DFT results

Hf3InP in Cmcm, +1.6% uniaxial strain along [010] / DFT (PBEsol) / electronic density of states near the Fermi level (within about 0.2 eV): 0.701 states/eV per atom / strain energy: 1.038 meV/atom / uniaxial normal stress (compression negative): 1.159 GPa
chalcopyrite LiGaTe2 / rSCAN / volume per atom: 30.1 Å3/atom